Simulation summary

Compound  System  Method  Remark  Result
gaseous P(CF3)2  name: bis(trifluoromethyl)phosphorus  ωB97M-V//ωB97X-D3(BJ)  not checked against measurements  vertical ionization energy 10.57 eV; adiabatic ionization energy (the cation is rearranged) 8.44 eV; vertical electron affinity 2.56 eV; adiabatic electron affinity 2.84 eV; anion vertical detachment energy 3.06 eV
gaseous SnBr  name: tin monobromide  r2SCAN-D4//ωB97X-D3(BJ)  not checked against measurements  vertical ionization energy 7.21 eV; adiabatic ionization energy 7.16 eV; vertical electron affinity 1.36 eV; adiabatic electron affinity 1.50 eV; anion vertical detachment energy 1.58 eV
gaseous CH2F  name: fluoromethyl radical  CCSD(T)//ωB97X-D3(BJ)  not checked against measurements  vertical ionization energy 9.46 eV; anion vertical detachment energy 0.99 eV
gaseous GeCl(NH2)3  name: triaminochlorogermane  r2SCAN-D4//ωB97X-D3(BJ)  not checked against measurements  vertical ionization energy 9.24 eV; adiabatic ionization energy 8.61 eV; adiabatic electron affinity 0.23 eV; anion vertical detachment energy 2.24 eV
gaseous GeCl2(NH2)  name: amidodichlorogermanium  CCSD(T)//ωB97X-D3(BJ)  not checked against measurements  vertical ionization energy 8.69 eV; adiabatic ionization energy 7.62 eV; vertical electron affinity 2.16 eV; adiabatic electron affinity 3.12 eV; anion vertical detachment energy 4.09 eV
gaseous Ga(OH)3  name: trihydroxogallium  B2GP-PLYP-D3(BJ)//ωB97X-D3(BJ)  not checked against measurements  vertical ionization energy 11.71 eV; adiabatic ionization energy 10.98 eV; adiabatic electron affinity 0.52 eV; anion vertical detachment energy 1.93 eV
gaseous SiH2(OMe)2  name: dimethoxysilane  CCSD(T)//ωB97X-D3(BJ)  not checked against measurements  vertical ionization energy 10.87 eV; adiabatic ionization energy 10.11 eV
gaseous GaF(OH)2  name: fluorodihydroxogallium  PBE0-D3(BJ)//ωB97X-D3(BJ)  not checked against measurements  vertical ionization energy 11.75 eV; adiabatic ionization energy 11.25 eV; vertical electron affinity 0.20 eV; adiabatic electron affinity 0.96 eV; anion vertical detachment energy 2.36 eV
gaseous NHiPr  name: isopropylaminyl radical  CCSD(T)//ωB97X-D3(BJ)  not checked against measurements  vertical ionization energy 10.07 eV; adiabatic ionization energy (the cation is rearranged) 4.89 eV; vertical electron affinity 0.62 eV; anion vertical detachment energy 0.82 eV
gaseous ZrI2  name: zirconium diiodide  PBE0-D3(BJ)//ωB97X-D3(BJ)  -  vertical ionization energy 7.31 eV
gaseous Sb(NH2)2  name: diamidoantimony  PBE0-D3(BJ)//ωB97X-D3(BJ)  not checked against measurements  vertical ionization energy 6.92 eV; adiabatic ionization energy 6.45 eV; vertical electron affinity 0.28 eV; adiabatic electron affinity 0.84 eV; anion vertical detachment energy 1.05 eV
gaseous Mn(MeCp)(CO)  name: carbonyl(methylcyclopentadienyl)manganese  PBE0-D3(BJ)//ωB97X-D3(BJ)  not checked against measurements  vertical ionization energy 6.45 eV; vertical electron affinity 0.32 eV; adiabatic electron affinity 0.59 eV; anion vertical detachment energy 0.85 eV
gaseous SnCl3I  name: trichloroiodotin  CCSD(T)//ωB97X-D3(BJ)  not checked against measurements  vertical ionization energy 10.44 eV; adiabatic ionization energy 9.91 eV; adiabatic electron affinity 2.53 eV
gaseous SnMe2F  name: fluorodimethyltin  B2GP-PLYP-D3(BJ)//ωB97X-D3(BJ)  not checked against measurements  vertical ionization energy 8.03 eV; adiabatic ionization energy 7.05 eV; vertical electron affinity 1.48 eV; adiabatic electron affinity 2.12 eV; anion vertical detachment energy 2.49 eV
gaseous RuCpMe  name: (cyclopentadienyl)(methyl)ruthenium  ωB97M-V//ωB97X-D3(BJ)  not checked against measurements  vertical ionization energy 7.18 eV; adiabatic ionization energy 6.90 eV; vertical electron affinity 0.05 eV
gaseous RuCl3Br  name: bromotrichlororuthenium  r2SCAN-D4//ωB97X-D3(BJ)  not checked against measurements; a ground state's spin is unsure  vertical ionization energy 9.01 eV; adiabatic ionization energy 9.02 eV; vertical electron affinity 2.73 eV; adiabatic electron affinity 3.93 eV